Computed values

With DFT-HSE06, we obtain for the (Co_i + C_Si) complex in diamond cubic Si (space group Fd-3m) (charge 0, spin 1/2, about C2v symmetry, nucleus: Si with 4 Si at 2.33 to 2.40 Å and 1 Co at 2.34 Å, 2.34 Å from the atom with the most spin, mean of 2 alike) (remark: the isotropic part lacks core polarization) an eigenvalue of A(²⁹Si) closest to zero of -1.65 MHz, an intermediate-magnitude principal value of the ²⁹Si hyperfine tensor of -2.91 MHz and a largest-magnitude principal value of the ²⁹Si hyperfine tensor of -13.0 MHz. Calculations on P on Si's site next to interstitial O in alpha-quartz SiO2 (space group P3221) (charge 0, spin 1/2, about C2 symmetry, nucleus: Si with 4 O at 1.61 Å, 3.39 Å from the atom with the most spin) with DFT-HSE06 (remark: the isotropic part lacks core polarization) yield an eigenvalue of A(²⁹Si) closest to zero of 0.32 MHz, an intermediate-magnitude principal value of the ²⁹Si hyperfine tensor of 0.35 MHz and a largest-magnitude principal value of the ²⁹Si hyperfine tensor of -0.65 MHz. Calculations on the (Va_C + N_C) complex in 4H-SiC (4H polytype, charge 0, spin 1/2, on the hexagonal site of C and the quasi-cubic site of C, about Cs symmetry, nucleus: Si with 4 C at 1.88 to 1.91 Å, 3.11 Å from the atom with the most spin, mean of 2 alike) with DFT-HSE06 (remark: the isotropic part lacks core polarization) yield an eigenvalue of A(²⁹Si) closest to zero of -9.18 MHz, an intermediate-magnitude principal value of the ²⁹Si hyperfine tensor of -9.25 MHz and a largest-magnitude principal value of the ²⁹Si hyperfine tensor of -12.0 MHz.